According to LDA, Al2WNb3C2 [P3m1] has an electronic density of states near the Fermi level (within about 0.4 eV) of 0.386 states/eV per atom.